AM05 run on hexagonal palladium monotelluride, hafnium-on-palladium substitution, 1 in 16 (remark: doubtful: it includes the strain energy of another functional's geometry) finished: ΔE_sub = -0.33 eV
HSE12 run on TiCoAl (100) surface [Cmcm], 7.7 Å film finished: density of states N(E) averaged over approximately EF ± 0.2 eV = 0.174 states/eV per atom
r²SCAN+rVV10 run on Mg2CdHgSe4 [I-42m], Au substituting for Hg, 1 in 4 (remark: doubtful) finished: total magnetization of the cell = 0.333 μB, maximum local spin moment = 0.087 μB
HSE06 run on RbO2F2 (010) surface [C2/m], 8.8 Å film finished: theoretical smallest direct gap = 1.922 eV
HSE06 run on Cs2BaHg2S4 [C2/m] finished: theoretical band-gap energy = 2.18 eV
BEEF-vdW run on La2ScGe2 [P4/mbm], (100) surface, 14.9 Å film finished: electron work function = 2.81 eV
LDA run on CoNiCuAl (110) surface [F-43m], 7.9 Å film (remark: doubtful) finished: electron work function = 5.05 eV
SCAN+rVV10 run on Hf4Zr2C5 [R-3m], niobium-on-hafnium substitution (site 1 of 2), 1 in 12 finished: density of states N(E) averaged over approximately EF ± 0.4 eV = 0.378 states/eV per atom
PBEsol run on La3MnAlS7 [P6_3], gallium-on-manganese substitution, 1 in 4 (remark: not the ground state) finished: theoretical maximum gap around the Fermi energy = 0.392 eV, theoretical E_LUMO − E_HOMO = 0.392 eV
r2SCAN run on TlCu2BiCl6 [R-3], lead-on-bismuth substitution, 1 in 4 (remark: doubtful: the run may have ended in a false, metastable or unconverged electronic or spin state) finished: total magnetization of the cell = 0.938 μB
PBEsol run on HfZrO [P3m1] finished: incompressibility = 184 GPa
HISS+SOC run on MgY2Ga2 (100) surface [P4/mbm], 7.3 Å film (remark: doubtful: it includes the strain energy of another functional's geometry) finished: γ_surf = 1.47 J/m²